Computed values

Hf₄CoAg (P4/mmm), (110)-oriented surface, 6.7 Å thick layer by r2SCAN (remark: doubtful) → work function φ 3.98 eV
TiTa₂NbC₄ (P4mm), (110)-oriented surface, 11.0 Å thick layer by r2SCAN → theoretical Eg 0.00 eV
InAl2P2As (Cm), (010) surface, 8.0 Å film by HSE06 → surface energy per unit area 0.80 J/m²
TaW₃Se₆Te₂ (Pmm2), Bi-for-W substitution (Bi_W) (site 2 of 3), 1 in every 6 substituted by LDA → density of states N(E) averaged over approximately EF ± 0.4 eV 0.441 states/eV per atom
MnZn (Pm3̄m) by PBEsol → density of states N(E) averaged over approximately EF ± 0.4 eV 0.607 states/eV per atom, electron spin polarization in an energy window around EF -42.57 %, largest atomic spin magnetic moment 2.806 Bohr magnetons, magnetocrystalline anisotropy K per atom (K > 0 for an easy axis) 0.000 meV per atom, E_MCA/V (easy axis positive) 0.000 MJ/m³, orbital moment of the most magnetic element 0.009 Bohr magnetons; vs measured: magnetic anisotropy constant = 0.0032 MJ/m³ (β1, CsCl type, 293 K, preliminary value); Mn0.50Zn0.50 (alloy, β1, CsCl type, Pm-3m): ordered moment = 3.4 μB (for Mn, canted, total Mn moment, neutron diffraction)
Fe₃Pt, (100) slab, around 7 angstroms thick, outermost iron swapped out for manganese by HSE06 → theoretical Eg 0.00 eV
CuGaGe (F4̄3m) by PBEsol → density of states N(E) averaged over approximately EF ± 0.2 eV 0.330 states/eV per atom, ⟨vF⟩ 10.94 10⁵ m/s, Voigt–Reuss–Hill shear modulus 25.67 GPa, Young's modulus (Voigt–Reuss–Hill average) 70.60 GPa, elastic modulus C11 120.3 GPa, elastic modulus C12 81.02 GPa
BaZn2Sb2 (P-3m1), (11-20) surface, 9.1 Å film by rMS-RPBEl → ionization potential 3.36 eV
TaNb₂CrN₂ (P4/nmm), (100)-oriented surface, 4.6 Å thick layer by r2SCAN → mean nearest-neighbour (NN) spacing 2.017 Å, extent of the slab's atomic coordinates along the surface normal 3.272 Å, shortest interatomic distance 1.958 Å
Ta₆NbCo₆ (R3̄m), (101̄1)-oriented surface, 4.2 Å thick layer by MACE-MPA-0 (machine-learned potential) → surface energy per unit area 2.90 J/m²
Hg₂Zn₄STe₅ (Cm), neutral antisite Hg on the Zn sublattice (Hg_Zn) (site 4 of 4), calculated in a cell of 36 atoms by r2SCAN → maximum atomic displacement in the host lattice 0.176 Å
Ti₂WAl (Fm3̄m) by PET-OMAD-S (machine-learned potential) → heat of formation -0.23 eV atom⁻¹
Hf₂Ni₄ZnAl (P3̄m1) by r2SCAN → density of states N(E) averaged over approximately EF ± 0.2 eV 0.625 states/eV per atom
Zr₂VSi₂ (P4/mbm) by PBEsol → density of states N(E) averaged over approximately EF ± 0.4 eV 0.680 states/eV per atom
BaMgPt2In (I-4m2) by r2SCAN → heat of formation -0.83 eV atom⁻¹
SrMn₂F₆ (C2/m), Au-for-Mn substitution (Au_Mn), 1 in every 8 substituted by DD-RSH-CAM (remark: not the ground state) → theoretical max. energy gap near EF 3.158 eV, theoretical gap between the highest occupied and lowest unoccupied levels 1.878 eV, total magnetization of the cell 36 Bohr magnetons, largest atomic spin magnetic moment 4.495 Bohr magnetons